1. Hf8C2N3 in C2/m, no. 12: DFT (r2SCAN) net magnetic moment 0.00 μB per atom
2. YNiNbO5 in C2/c: r²SCAN+U net magnetic moment 0.00 μB per atom